1. H2MoPTc2 in P-6m2, no. 187: isotropic Eliashberg theory in PBEsol superconducting temperature by isotropic Eliashberg theory 1.1 K
2. LaOs in P63/mmc, no. 194: isotropic Eliashberg theory in PBEsol superconducting temperature by isotropic Eliashberg theory 0.2 K
3. LiGe2P2 in R-3m: isotropic Eliashberg theory in PBEsol superconducting temperature by isotropic Eliashberg theory 1.3 K
4. AsPa in Fm-3m, no. 225: isotropic Eliashberg theory in PBEsol superconducting temperature by isotropic Eliashberg theory 0.0 K